Crystal  Space group  System  Method  Surface energy [J m⁻²]
cubic Mn2Fe21B6(110) surface  Fm-3m  -  DFT-r2SCAN  2.54
monoclinic Rb2Au5In3(011) surface  C2/m  -  DFT-r2SCAN  0.42
BaMgCrF7  P21/c  (10-1) surface  r2SCAN+U  0.63
rhombohedral ordered YTe0.5S0.5(10-14) surface  R3m  -  DFT-r2SCAN  0.87